Computed values

According to RPA@PBEsol, MnFe in P-3m1 (remark: doubtful: it includes the strain energy of another functional's geometry) has a ΔH_mix from the P6/mmm end members Fe and Mn of -4.424 meV per atom.

At the PBEsol+SOC level, MnFe5 in P6/mmm (remark: doubtful: the cell and its end members may not have kept one structure) shows a ΔH_mix from the P6/mmm end members Fe and Mn of 5.396 meV per atom.